Computed values

In₂NAs (No. 156), (0001) biaxial strain, ε_∥ = +1.5%, ε_⊥ = 0 / PBE / mean nearest-neighbour distance 2.352 Å / shortest center-to-vertex distance in the In coordination polyhedron 2.177 Å / distance from In to its farthest first-shell neighbor 2.664 Å
ordered Na₀.₇₅Li₀.₂₅S (No. 164), (0001) biaxial strain, ε_∥ = +2.4%, ε_⊥ = 0 / PBEsol / mean nearest-neighbour distance 2.515 Å / shortest center-to-vertex distance in the Na coordination polyhedron 2.803 Å / distance from Na to its farthest first-shell neighbor 2.967 Å
Sn₃CuO₄ (No. 99), (100) biaxial strain, ε_∥ = -2.4%, ε_⊥ = 0 / PBE+D3(BJ) / mean nearest-neighbour distance 2.053 Å / shortest center-to-vertex distance in the Cu coordination polyhedron 1.952 Å / distance from Cu to its farthest first-shell neighbor 1.952 Å
CdSn₃Cu₂O₆ (No. 99), (001) biaxial strain, ε_∥ = -2.25%, ε_⊥ = 0 / PBE+D3(BJ) / mean nearest-neighbour distance 2.080 Å / shortest center-to-vertex distance in the Sn coordination polyhedron 2.193 Å / distance from Sn to its farthest first-shell neighbor 2.283 Å
InAl7N8 (P3m1), on the lattice of GaAl7N8 / PBE / mean nearest-neighbour distance 1.888 Å / mean In-site bond distance (CN = 4) 2.080 Å
PbTiN₂ (No. 166), in the unit cell of GeTiN₂ / PBE / mean nearest-neighbour distance 2.147 Å / mean Pb-site bond distance (CN = 6) 2.466 Å
MgCd₂Zn₃O₆ (No. 8), (100) biaxial strain, ε_∥ = +3.6%, ε_⊥ = 0 / r²SCAN / mean nearest-neighbour distance 2.053 Å / shortest center-to-vertex distance in the Cd coordination polyhedron 2.218 Å / distance from Cd to its farthest first-shell neighbor 2.260 Å
GaAl₂N₃ (No. 8), (010) biaxial strain, ε_∥ = +1.5%, ε_⊥ = 0 / PBEsol / mean nearest-neighbour distance 1.918 Å / shortest center-to-vertex distance in the Al coordination polyhedron 1.906 Å / distance from Al to its farthest first-shell neighbor 1.931 Å
ordered Sn₀.₅Si₀.₅O₂ (No. 20), (001) biaxial strain, ε_∥ = +2%, ε_⊥ = 0 / PBEsol / mean nearest-neighbour distance 1.692 Å / shortest center-to-vertex distance in the O coordination polyhedron 1.643 Å / distance from O to its farthest first-shell neighbor 1.645 Å
Na₂PtO₃ (No. 70), (001) biaxial strain, ε_∥ = -3%, ε_⊥ = 0 / PBE / mean nearest-neighbour distance 2.126 Å / shortest center-to-vertex distance in the O coordination polyhedron 2.054 Å / distance from O to its farthest first-shell neighbor 2.352 Å
BiCl₃ (No. 12), in the unit cell of BiBr₃ / PBE+D3(BJ) / mean nearest-neighbour distance 2.753 Å / mean Cl-site bond distance (CN = 2) 2.753 Å
ordered Hf₀.₇₅Ti₀.₂₅Se₂ (No. 12), [100]–[010] shear strain: +1.5% / r²SCAN+D3(BJ) / mean nearest-neighbour distance 2.623 Å / shortest center-to-vertex distance in the Ti coordination polyhedron 2.582 Å / distance from Ti to its farthest first-shell neighbor 2.586 Å
PtNiGe₂ (No. 26), (001) biaxial strain, ε_∥ = -2.4%, ε_⊥ = 0 / PBE / mean nearest-neighbour distance 2.397 Å / shortest center-to-vertex distance in the Ge coordination polyhedron 2.376 Å / distance from Ge to its farthest first-shell neighbor 2.892 Å
PbTiO₂Se (No. 123), in the unit cell of PbTiO₂S / PBE / mean nearest-neighbour distance 2.250 Å / mean Se-site bond distance (CN = 6) 2.702 Å
ScB2N3 (Amm2), on the lattice of AlB2N3 / rVV10 / mean nearest-neighbour distance 1.477 Å / mean Sc-site bond distance (CN = 3) 1.876 Å
SrCaZr₂O₆ (No. 121), in the unit cell of SrCaTi₂O₆ / PBEsol / mean nearest-neighbour distance 2.056 Å / mean Zr-site bond distance (CN = 6) 1.991 Å
In3PSb2 (I4/mmm), +1.6% uniaxial strain along [100], other dimensions held / r²SCAN / mean nearest-neighbour distance 2.837 Å / shortest center-to-vertex distance in the Sb coordination polyhedron 2.978 Å / distance from Sb to its farthest first-shell neighbor 3.204 Å
ordered Ga₁.₅Al₀.₅O₃ (No. 146), in the unit cell of In₃AlO₆ / PBE / mean nearest-neighbour distance 2.026 Å / mean Ga-site bond distance (CN = 6) 2.127 Å
CeB₃C₃ (No. 160), (0001) biaxial strain, ε_∥ = +3%, ε_⊥ = 0 / PBEsol / mean nearest-neighbour distance 1.693 Å / shortest center-to-vertex distance in the B coordination polyhedron 1.543 Å / distance from B to its farthest first-shell neighbor 1.620 Å
IrZn (No. 194), in the unit cell of IrSn / PBE / mean nearest-neighbour distance 2.719 Å / mean Zn-site bond distance (CN = 6) 2.719 Å
Sn4AsF4Cl (Cm), +3% biaxial strain in the (010) plane, other dimensions held / rev-vdW-DF2 / mean nearest-neighbour distance 2.328 Å / shortest center-to-vertex distance in the Sn coordination polyhedron 2.126 Å / distance from Sn to its farthest first-shell neighbor 2.971 Å
WAsBr, sheet, +1% biaxial strain in its plane / PBEsol / mean nearest-neighbour distance 2.583 Å / distance between the outermost atomic planes 3.919 Å / shortest center-to-vertex distance in the W coordination polyhedron 2.560 Å / distance from W to its farthest first-shell neighbor 3.128 Å
MgPbO₂ (No. 99), in the unit cell of MgSnO₂ / rev-vdW-DF2 / mean nearest-neighbour distance 2.122 Å / mean Pb-site bond distance (CN = 4) 2.320 Å
wurtzite GaSb (P63mc), +2% biaxial strain in the (10-10) plane, other dimensions held / PBEsol / mean nearest-neighbour distance 2.667 Å / shortest center-to-vertex distance in the Sb coordination polyhedron 2.667 Å / distance from Sb to its farthest first-shell neighbor 2.700 Å